crystal, space group, case, theory, remark, result
rhombohedral LaAlO3, "R-3c, no. 167", "Ca_La, ground-state configuration in each charge state", DD-r2SCAN, "rough, as the host's stress is far from linear; the supercell may bias an open shell's anisotropy; not checked against measurements", "algebraically smallest eigenvalue of P_ij, the elastic dipole tensor, in the 0 charge state (positive if the crystal expands) -6.8 eV; intermediate eigenvalue of the elastic dipole tensor in charge state 0 (positive for lattice expansion) -0.8 eV; elastic dipole tensor, max. principal value (q = 0, > 0 for expansion) 1.0 eV"
anatase TiO2(001) with a terminal OH density of 4.7 nm⁻², -, "band of the O-H stretch of OH bonded to Ti (one mode per cell), computational cell 1.3 nm² in area", GGA-PBEsol, the real surface's full reconstruction is left out, mean bond length ⟨r⟩ of the stretching bonds 0.973 Å
amorphous InGaZnO_x (In/Ga/Zn molar ratio 1/3/6), -, "Zn atom (with a share of the trapped electrons; neighbours O at 1.97, 2.09 and 2.21 Å; nearest metal Ga at 2.55 Å; 1.3 Å from the defect) at an O vacancy with one H 2.5 Å away (charge -1; as H on metal; the missing O was bonded to 1 Ga and 2 Zn; the metals nearest to the vacant site are Zn at 1.3 Å, Ga at 1.7 Å, Ga at 2.8 Å, Zn at 2.9 Å and Zn at 3.4 Å)", r2SCAN meta-GGA, "not checked against measurements; a learned potential made the glass; metals trap two of the electrons, and in HSE06 such forms are almost never as stable as charge +1; without the cell's charged background, about 0.2 eV higher per unit of positive charge; with the core hole its sign may differ", initial-state zinc 1s core-electron binding energy minus its mean value in the film without defects 0.65 eV; initial-state zinc 1s core-electron binding energy minus that of the same atom without the defect 0.92 eV
pristine (001) facet of monoclinic-phase HfO2, -, "ordered monolayer of the phosphonic acid C11H23O3P (R-PO(OH)2 → RPO3H* + H*, R = undec-10-enyl, H* on a surface anion), packing density 3.79 molecules/nm², 1 per supercell", BEEF-vdW on rev-vdW-DF2 geometries, this kind of calculation missed its lab check; such changes were mostly too negative; the surface may rebuild to a lower form; includes a rearrangement of the surface, "ΔΦ (vacuum level shift, no band bending) -1.22 eV"
subsurface F interstitial in Si-terminated h-MoSi2(10-11), -, "weakest-bound of 7 F_ads per cell (9.8 nm⁻²) taken to its lowest-energy site with depth between 2.15 and 4.3 Å, the rest remaining F_ads", RPBE on rescaled rev-vdW-DF2 geometries, "the same calculation in rev-vdW-DF2 missed its lab check on pure metals; metastable, as a structure with a displaced host atom lies lower; reference state: metastable, as a structure with a displaced host atom lies lower", E − E(F on surface) 4.54 eV
"indium gallium oxide (amorphous, 1 In per 1 Ga)", -, "O atom (bonded to 3 In at 2.04 to 2.10 Å), defect-free quenched configuration #7", LAK on r2SCAN geometries, such values missed their lab check; a learned potential made the glass, ¹⁷O C_Q 4.56 MHz
amorphous SiO2 with a surface OH density of 4.1 nm⁻², -, "band of the Si-O stretch of OH bonded to Si (mixed with the motion of the slab's own bonds; the lower in wavenumber of 2 such; 2 modes per cell) at the reacting site after the step O-H* + SiH3(NiPr2) → O-SiH3* + HNiPr2, computational cell 1.5 nm² in area", rev-vdW-DF2, "one small patch, and a learned potential made the glass; the product may have lower forms", mean bond length ⟨r⟩ of the stretching bonds 1.642 Å
"(000-1) face of 4H-SiC with a monolayer of H, one on each top C atom", -, "etch step (*Si)3CH + OH(g) → (*Si)3C• + H2O(g) (OH• taking H), periodic surface cell, 0.98 nm² in area", HSE06-D3(BJ)//r2SCAN+rVV10 with a ωB97M-V cluster correction, not checked against measurements; on the hexagonally stacked one of this polytype's two terraces, "overall reaction energy, separated reactants to separated products -0.78 eV; reaction energy with products still adsorbed, relative to the separated reactants -1.06 eV; ΔE_des of the gaseous product 0.28 eV"
Al(CH3CH(CH2)CH3)2(dmap) adsorbed on Al/Cu-terminated η2-CuAl(001) (axes b < c < a), -, dmap: 1-dimethylamino-2-propoxide, rev-vdW-DF2, -, "ΔE_ZPE upon adsorption 0 eV; net charge of the adsorbed species by Bader analysis -0.46 e; adsorbate-induced work function change, one adsorbate per 1.48 nm² -0.83 eV; highest unscaled harmonic adsorbate frequency ω_max 3051 1/cm"
β-Si3N4(10-10) with 4.5 NH2 and 4.5 NH per nm², -, "O atom (in CHO2; bonded to C; accepting an H bond from N) of the adsorbed product of the step NH2* + HCOOH → O2CH* + NH3, coverage 0.76 per nm²", r2SCAN on r2SCAN+rVV10 geometries, "the product may have lower forms; less sure, as electrons probably drifted into a level that the hole pulls down", "Bader atomic charge q(O) in the core-hole final state, hole charge counted -0.68 e; change in adsorbate Bader electron population from the ground state to the core-hole state (overestimates electron transfer) 0.24"
bixbyite In2O3, Ia-3, "Cl on O's site, charge +1, C1 symmetry, atom: the defect's Cl, with 4 In and 4 O as neighbours", RPBE at r2SCAN's lattice, -, Einstein frequency along the stiffest axis (all other atoms fixed) 375 1/cm
wurtzite AlN, -, "C_Al, M_tot = 0 μ_B at q = +1, M_tot = 1 μ_B at q = 0", HISS, one vibration describes it poorly; such values missed their lab check, "mean number of phonons emitted (Huang–Rhys factor) on relaxing in charge state +1 from the charge 0 geometry 17; effective mode energy in charge state +1, one-dimensional +1/0 configuration coordinate 80 meV; effective mode energy in charge state 0, one-dimensional +1/0 configuration coordinate 42 meV; free-to-bound emission linewidth at 0 K (hole capture in charge state 0) 0.45 eV"
one iridium atom incorporated in delta-phase Ni2Si at the silicon lattice site 0.6 Å below the (100) surface terminated by nickel, -, lattice parameters b < a < c, r2SCAN+rVV10 on rescaled rev-vdW-DF2 geometries, the same calculation in rev-vdW-DF2 missed its lab check on pure metals, "E_seg (vs. equivalent site 3.5 Å deep, negative when this site is preferred) -0.43 eV"
"bare Si(100), with buckled dimers (p(2×2))", -, "band of the antisymmetric C-H stretch of CH3 bonded to N (the higher in wavenumber of 2 such; 9 modes per cell) at the reacting site after the step HfCp(NMe2)3 → Hf(C5H5)(NMe2)2* + NMe2*, 1.2 nm² cell", r2SCAN+rVV10, not checked against measurements; the product may have lower forms, infrared band strength per cell for out-of-plane polarisation 30 km/mol
zincblende GaAs, -, "Ga_As–V_As center, defect charge of +1", r2SCAN meta-GGA, "such values missed their lab check, which had only other elements; one k-point can split like atoms by about 0.3 eV", "Ga 2p initial-state CLS (binding-energy scale, perfect-crystal reference) of one atom at a distance of 1.4 Å from the defect centre 0.12 eV; Ga 2p initial-state CLS (binding-energy scale, perfect-crystal reference) of one atom at a distance of 1.6 Å from the defect centre -0.17 eV; initial-state Ga 2p core-level shift (CLS) in binding energy vs. pristine bulk, mean over 2 atoms 3.2 Å from the defect centre 0.81 eV; initial-state Ga 2p core-level shift (CLS) in binding energy vs. pristine bulk, mean over 2 atoms 3.4 Å from the defect centre -0.26 eV; Ga 2p initial-state CLS (binding-energy scale, perfect-crystal reference) of one atom at a distance of 3.5 Å from the defect centre 0.31 eV; Ga 2p initial-state CLS (binding-energy scale, perfect-crystal reference) of one atom at a distance of 5.0 Å from the defect centre 0.81 eV"
"indium zinc oxide (amorphous, 2 In per 1 Zn)", -, "O atom (of a hydroxyl; neighbours In at 2.13 Å (which has 5 O), Zn at 2.25 Å (4 O), In at 2.28 Å (6 O); H at 1.018 Å; 1.02 Å from the defect) at interstitial H (charge +1; as a hydroxyl; nearest metals In at 2.5 Å, In at 2.6 Å, Zn at 2.7 Å, In at 2.8 Å and Zn at 2.9 Å)", LAK with a full core hole on r2SCAN geometries, such values missed their lab check; a learned potential made the glass, defect-induced shift of the same atom's O K-edge onset 1.97 eV; O K-edge NEXAFS centroid shift referenced to the same atom without the defect 1.26 eV
Mo(N(CH3)2)4 adsorbed on Mo(321) precovered with 10.8 NH per nm², -, slab area 1.67 × 10⁻¹⁴ cm² per cell, rev-vdW-DF2, this method missed its lab check on clean surfaces; an adsorbed state may be short-lived; it binds differently on the clean surface, adsorption energy difference from the bare surface (positive if weaker) 3.65 eV
the gas-phase oxidative addition Ir(hfac)(CO) + H2O → IrH(hfac)(OH)(CO), -, hfac: hexafluoroacetylacetonate, PW6B95-D3(BJ)//ωB97X-D3(BJ), the same calculation in ωB97M-V missed its lab check on transition metals' reaction enthalpies, ΔH_rxn at 298 K -109.4 kJ mol⁻¹
(111)-oriented CaTiO3/CaZrO3 perovskite superlattice, -, "period of 2 + 2 cation planes, relaxed to zero stress", r2SCAN+rVV10, not checked against measurements, energy with respect to 0.5 CaTiO3 + 0.5 CaZrO3 in their perovskite phases 79.1 meV per formula unit
"hydroxylated bixbyite Y2O3(111), with 3.1 bridging OH per nm²", -, "etch step *Y + *OH + HF(g) + NH3(g) → *Y-F + H2O(g) + NH3(g) (HF turning OH into H2O, with NH3 as the proton's relay), periodic surface cell, 1.94 nm² in area", r2SCAN+rVV10, -, "length of the Y–F bond formed in the reaction, in the product geometry 2.35 Å"
amorphous InGaZnO_x (In/Ga/Zn molar ratio 1/2/1), -, "O atom (bonded to 1 In and 2 Ga; 3.77 Å from the defect) at interstitial H (charge -1; as a hydroxyl; nearest metals Ga at 2.3 Å, Ga at 2.4 Å, In at 2.5 Å, Ga at 2.6 Å and In at 2.9 Å)", HSE06 on r2SCAN geometries, "such values missed their lab check; a learned potential made the glass; metals trap two of the electrons, and in HSE06 such forms are almost never as stable as charge +1; includes a lasting rearrangement of the glass", ¹⁷O C_Q 5.35 MHz
amorphous InGaZnO_x (In/Ga/Zn molar ratio 1/4/1), -, "O atom (bonded to 1 In and 2 Ga; 3.49 Å from the defect) (the higher in coupling of 2 such) at interstitial H (charge -1; as a hydroxyl; nearest metals Ga at 2.3 Å, Ga at 2.5 Å, Ga at 2.5 Å, Ga at 2.9 Å and In at 3.3 Å)", HSE06 on r2SCAN geometries, "such values missed their lab check; a learned potential made the glass; metals trap two of the electrons, and in HSE06 such forms are almost never as stable as charge +1; includes a lasting rearrangement of the glass", ¹⁷O C_Q 5.46 MHz
reaction Rh(C2H4)2(acac)* → Rh(CH3C(O)CHC(CH2)O)(C2H4)2* + H* on Rh(111) precovered with 10.2 H per nm², -, "1.57 nm² cell, acac: acetylacetonate", rev-vdW-DF2, this method missed its lab check on clean surfaces' barriers, "intrinsic activation energy of the surface step, from the adsorbed reactant 0.51 eV; E_TS(covered) − E_TS(clean), both relative to the gas phase 0.41 eV"
Sc adatom on free-standing O-doped 1H-WS2 monolayer (one upper-face S replaced by O), -, adsorbed from below, r2SCAN+rVV10, -, atoms-in-molecules (AIM) charge on Sc 1.06 e; μ_Sc (Hirshfeld) 1.52 Bohr magnetons; M_tot 3 Bohr magnetons; shortest Sc-S distance 2.53 Å; shortest Sc-W distance 3.32 Å
zincblende GeSi, -, "Pt_i, ordered cell, neutral defect", HSE06 hybrid DFT, "from a small supercell, whose images affect the defect strongly; rough, as an atom is too loosely held to be harmonic", minimum principal value of the onsite force-constant tensor Φ_ii of the platinum atom 1.8 eV/Å²; intermediate principal value of the onsite force-constant tensor Φ_ii of the platinum atom 9.9 eV/Å²; on-site force constant of Pt along the stiffest direction 9.9 eV/Å²
polar orthorhombic (Pca21) ZrO2 with Ba on 6.25% of the cation sites and W on 6.25% of the cation sites, -, "stress-free, one quasi-random Zr28Ba2W2O64 cell, uniform polarization reversal through the tetragonal structure", r2SCAN+rVV10, this method missed its lab check; probably an upper bound; the tetragonal structure is distorted; real films switch at far lower fields, "intrinsic coercive field from the maximum slope of the switching path, forward 8.1 MV/cm; E_c (intrinsic, max. path slope, backward) 9.4 MV/cm"
vapor-phase conversion of SiH2(CH2CH3)(N(CH3)2) to SiH(CH2CH3)2(N(CH3)2) through ligand exchange with Zn(C2H5)2 (coproduct ZnH(C2H5)), -, -, ωB97M-V//ωB97X-D3(BJ), not checked against measurements, H(TS) − H(separated reactants) at 298 K on the singlet (S = 0) surface 78.5 kJ mol⁻¹
monoclinic ZrO2, P21/c, "Cl on O's site next to Ga on Zr's site, charge +1, spin 1/2, on the O site with 3 Zr at a mean 2.09 Å, about C1 symmetry, nucleus: Zr with 7 O at 2.05 to 2.30 Å, 2.05 Å from the atom with the most spin", r2SCAN on HSE06 geometries, this charge is never the stable one; the isotropic part is numerically unsure by about 3 MHz; the isotropic part lacks core polarization; in a test radical the isotropic part was over 25% off the all-electron value, a_iso(⁹¹Zr) 12.3 MHz
second transition state in the aqueous cleavage of the Si-Si bond of SiF3-SiF3 (a cluster model of silicon) by HF2⁻, -, "3 further explicit waters, etchant at 1 mol/L, associative path; at this point: Si-F forms and 2 H transfers", B3LYP-D4/C-PCM, -, Si–Si distance to the leaving group 2.336 Å; magnitude of the imaginary frequency ν‡ 75 1/cm; length of the forming Si–F bond 2.474 Å; angle of the bond being formed to the leaving-group bond 69 °
reaction Ru(tmm)(CO)2* → Ru(CO)2* + tmm* on Al/Ru-terminated RuAl(110), -, tmm: trimethylenemethane, harmonic transition-state theory on rev-vdW-DF2, this method missed its lab check on barriers, "log10 k_f(200 °C) in s⁻¹ 7.7; log10 k_f(300 °C) in s⁻¹ 8.8; log10 k_f(400 °C) in s⁻¹ 9.6; log10 of the reverse rate constant in s⁻¹ at 300 °C, per site at unit coverages 9.5"
adsorbed W monomer on N-modified Ru(0001) (¼ ML N), -, -, transition-state theory on r2SCAN+rVV10 with PBEsol's prefactor, not checked against measurements; the slab's magnetism may be an artefact; the added element's arrangement is assumed, "rate constant k_hop(25 °C) per path, easiest direction 0.059 s⁻¹; rate constant k_hop(100 °C) per path, easiest direction 33 s⁻¹; rate constant k_hop(250 °C) per path, easiest direction 45000 s⁻¹; rate constant k_hop(400 °C) per path, easiest direction 2.5e+06 s⁻¹"
amorphous InGaZnO_x (In/Ga/Zn molar ratio 2/1/2), -, "interstitial H (charge 0; as H on metal; nearest metals Zn at 1.7 Å, Zn at 2.8 Å, Ga at 2.9 Å, In at 3.2 Å and In at 3.3 Å)", HSE06 hybrid DFT, not checked against measurements; a learned potential made the glass; the structure isn't a minimum in HSE06, "energy relative to the mean of the two neighbouring charge states, positive if this form is never stable, counting only the hydride at -1 2.12 eV"